Cu in Fm-3m, interstitial-substitutional N-P pair (P on the Cu site), 108-site supercell, 3.34 Å apart, sharing 3 host neighbours, N beside 6 Cu by r2SCAN (remark: not checked against measurements; may not be converged with the k-mesh) -> binding energy (positive if they attract) -0.037 eV
Co single atom + V_S(top) in free-standing 1T-TiS2 monolayer by rev-vdW-DF2 on r2SCAN+rVV10 geometries (remark: the same calculation in r2SCAN+rVV10 missed its lab check) -> binding energy (at its deepest site, against the free atom, positive if bound) 4.84 eV, energy relative to the free atom (at the transition state for passing through) -2.56 eV, energy relative to an adatom on the pristine sheet (at its deepest site) -0.39 eV, energy relative to an adatom on the pristine sheet (at the transition state for passing through) 1.90 eV